According to TPSS, D03 Fe3Ga [Fm-3m] (spins alternating (110) planes) (remark: doubtful: it includes the strain energy of another functional's geometry) has an E − EFM (reference started ferromagnetic) of 114.9 meV per Fe atom.
At the SCAN level, SrFe2P4O14 [P-1] (spins alternating (001) planes) (remark: doubtful: it includes the strain energy of another functional's geometry) shows an E − EFM (reference started ferromagnetic) of -21.35 meV per Fe atom.
At the GGA-PBE level, FeCaSi2O6 [#15] (ferromagnetic (001) planes stacked antiferromagnetically) (remark: doubtful: it includes the strain energy of another functional's geometry) shows an E − EFM (reference started ferromagnetic) of 102.8 meV per Fe atom.
At the LDA level, Fe2PBr [P4mm] (spins alternating (001) planes) (remark: doubtful: it includes the strain energy of another functional's geometry) shows an E − EFM (reference started ferromagnetic) of 13.86 meV per Fe atom.
At the WC level, MgGeFe4O8 [#216] (ferromagnetic (001) planes stacked antiferromagnetically) (remark: doubtful: it includes the strain energy of another functional's geometry) shows an E − EFM (reference started ferromagnetic) of 15.76 meV per Fe atom.
According to r²SCAN, tin iron germanide (SnFe3Ge2) [#187] (NSP calculation) (remark: doubtful: it includes the strain energy of another functional's geometry) has an E − EFM (reference started ferromagnetic) of 686.9 meV per Fe atom.
At the optB88-vdW level, lutetium iron oxide (LuFe2O4) [#166] (NSP calculation) (remark: doubtful: it includes the strain energy of another functional's geometry) shows an E − EFM (reference started ferromagnetic) of 605.3 meV per Fe atom.
According to WC, ScBiFe2O6 [R3] (no spin) (remark: doubtful: it includes the strain energy of another functional's geometry) has an E − EFM (reference started ferromagnetic) of 351.8 meV per Fe atom.